DFT results

strontium aluminum silicide SrAl2Si2 [P-3m1, #164], (11-20) facet, thickness t = 12.5 Å / r²SCAN / VBM depth below vacuum: 3.64 eV
B3P2N [Cmcm, #63], 2D sheet, 1L nanosheet / HSE / calculated electronic band gap: 1.53 eV
Nb2CN [P-3m1], neutral N vacancy (site 2 of 2), 48-atom cell / GGA-PBEsol / average nearest-neighbor outward relaxation at the defect site: 0.004 angstrom / largest atomic shift in the host crystal: 0.062 angstrom
hafnium niobium titanium carbide HfNb2TiC4 [C2/m, #12], (010) facet, thickness t = 7.9 Å / LDA / WF: 4.06 eV
NaN3 [C2/m], (100) surface, 14.8 Å film / HSE06@PBE / calculated electronic band gap: 5.41 eV
CoCu intermetallic [P63/mmc, #194], (10-10) facet, thickness t = 8.5 Å / GGA-PBEsol / maximum spin magnetic moment on a single atom: 1.661 μB
CrN (chromium nitride) [I4/mmm, #139], V_N⁰, supercell size: 32 atoms, chemical potential limit: Cr-rich / GGA-PBEsol / defect formation enthalpy ΔH_f: 0.11 eV
Sn2GeSiO8 [Cmm2, #35], V_O⁰ (site 3 of 4), supercell size: 24 atoms / LDA / average nearest-neighbor outward relaxation at the defect site: -0.066 angstrom / largest atomic shift in the host crystal: 0.364 angstrom
TiTa3Al2C2 [P3m1], neutral Ta vacancy (site 2 of 3), 32-atom cell, from the pure elements / vdW-DF-C09 (remark: doubtful: it includes the strain energy of another functional's geometry) / defect formation enthalpy ΔH_f: 4.02 eV
Mo3NbTaZrC6 [Pm, #6] / GGA-PBEsol / density of states N(E) averaged over approximately E_F ± 0.4 eV: 0.418 states/eV per atom
MnSe (manganese selenide) [R-3m, #166], Mn_i⁰, supercell size: 28 atoms / r2SCAN+rVV10 / net spin magnetisation per cell: 3 μB / maximum spin magnetic moment on a single atom: 4.335 μB
CoAgAl2 intermetallic [P4/mmm, #123], (110) facet, thickness t = 4.1 Å / GGA-PBE / mean NN distance: 2.535 angstrom / film thickness t from the outermost nuclear positions: 2.210 angstrom / shortest nearest-neighbor distance: 2.431 angstrom
scandium aluminum nitride ScAl3N4 [Pm-3m, #221], V_N⁰ (next to 4 Al and 2 Sc), 32-atom host supercell, chemical potentials taken from the elemental phases / r2SCAN+D3(BJ)-ATM / defect formation enthalpy ΔH_f: 4.90 eV
WSSe, Se_S⁰ in a sheet, supercell size: 36 atoms / GGA-PBEsol (remark: doubtful) / VBM depth below vacuum: 5.82 eV
Hf2N2S [P63/mmc, #194], (11-20) facet, thickness t = 5.3 Å / GGA-PBEsol / surface energy σ: 1.64 J/m²
magnesium cadmium zinc oxide MgCdZn2O4 [Cm, #8], Fe_Zn (site 2 of 2), 1 of 8 replaced / GGA-PBE / energy of substitution: 1.07 eV
cadmium zinc chloride Cd2ZnCl6 [C2/m, #12] / PET-OMat-S+D3(BJ) (machine-learned potential) / enthalpy of formation: -1.34 eV/atom
hafnium zirconium selenide Hf2ZrSe6 [P-3m1, #164] / HSE06@PBE / calculated largest energy gap near the Fermi level: 0.927 eV / calculated highest occupied to lowest unoccupied eigenvalue gap: 0.927 eV
lithium barium phosphide LiBaP [P31m, #157], Se_P (next to 3 Ba and 6 Li), 1 of 9 replaced / MACE-MPA-0 (machine-learned potential) / energy of substitution: -1.20 eV
SrIrO3 [Cmcm] / GGA-PBE / magnetization M: 0.10 Bohr magnetons per atom
sodium lithium niobium oxide NaLi3Nb4O12 [R3, #146] / SevenNet-l3i5 (machine-learned potential) / G_H: 37.73 GPa / modulus of elasticity (Hill average): 99.76 GPa / maximum phonon frequency at Γ (simulation cell): 865.3 cm-1 / mixing enthalpy with respect to R3c LiNbO3 and R3c NaNbO3: 11.33 meV atom⁻¹ / polycrystalline Poisson's ratio ν (Hill average): 0.322 / v_L (polycrystal): 5.739 km/s
nisbite (nickel diantimonide), (010) facet, thickness t = 6.3 Å / PET-OMat-S (machine-learned potential) / surface energy σ: 0.74 J/m²
magnesium indium arsenide Mg10InAs [Amm2, #38] / GGA-PBEsol / density of states N(E) averaged over approximately E_F ± 0.4 eV: 0.401 states/eV per atom
Y2O2Se (yttrium oxyselenide) [P-3m1, #164], V_Y⁰, supercell size: 30 atoms / GGA-PBE / average nearest-neighbor outward relaxation at the defect site: 0.279 angstrom / largest atomic shift in the host crystal: 0.311 angstrom
NaAg2Al3O6 [C2/m] / MACE-MPA-0 (machine-learned potential) / enthalpy of formation: -2.16 eV/atom
MoWSe2Te2 [P3m1, #156], V_Se⁰ (site 3 of 4), 36-atom host supercell, chemical potentials taken from the elemental phases / rev-vdW-DF2 / defect formation enthalpy ΔH_f: 3.33 eV
Ta2NbC3 [P-3m1], (10-10) surface, 5.4 Å film / r²SCAN / density of states N(E) averaged over approximately E_F ± 0.2 eV: 0.314 states/eV per atom
CrHf2CN2 [P3m1], (11-20) surface, 9.5 Å film / PET-OMat-S (machine-learned potential) / surface energy σ: 2.53 J/m²
ThNi2P2 [P4/nmm], (100) surface, 10.2 Å film / r²SCAN / mean NN distance: 2.376 angstrom / film thickness t from the outermost nuclear positions: 8.756 angstrom / shortest nearest-neighbor distance: 2.184 angstrom
Zr2SeTe3 [P3m1, #156], ε_biaxial = -0.5%, strain plane (0001) / rev-vdW-DF2 / calculated highest occupied to lowest unoccupied eigenvalue gap: 0.000 eV
Fe2CoNi intermetallic [P4/mmm, #123] / LDA / v_L (polycrystal): 6.348 km/s / polycrystalline shear wave velocity: 3.568 km/s / elastic Debye temperature θ_D: 548.1 K
WGeSi [I4mm], (100) surface, 8.1 Å film / GGA-PBE / WF: 4.83 eV